First-principles data

Crystal & Symmetry & Theory & Electronic density of states near the Fermi level (within about 0.4 eV) [states/eV per atom] \\
\hline
C$_3$Ge$_4$HfSi$_6$ & R3m & PBEsol & 0.222 \\